{"formula": "chromium germanium telluride", "sg": "R-3, no. 148", "xc": "r²SCAN+rVV10", "average QTAIM charge of Cr [e]": 1.01, "average QTAIM charge of Ge [e]": 0.30, "average QTAIM charge of Te [e]": -0.44}
{"formula": "Sc2RhGe2", "sg": "C2/m, no. 12", "xc": "r²SCAN", "Sc 3d electron count per atom (filled states)": 1.8, "centroid of the occupied Sc 3d PDOS (EF = 0) [eV]": -2.04, "Rh 4d electron count per atom (filled states)": 8.4, "centroid of the occupied Rh 4d PDOS (EF = 0) [eV]": -2.90, "Ge 4s electron count per atom (filled states)": 1.4, "centroid of the occupied Ge 4s PDOS (EF = 0) [eV]": -9.18}
{"formula": "RaFeOsO6", "sg": "P312, no. 149", "xc": "r²SCAN+U", "calculated Eg^dir [eV]": 0.26, "calculated band gap in the presence of spin-orbit coupling [eV]": 0.09}
{"formula": "V2O2(AsO4)", "sg": "P212121, no. 19", "xc": "r²SCAN+U", "VBM offset between the two spin channels [eV]": 2.07, "absolute difference between majority- and minority-spin CBM energies [eV]": 1.20}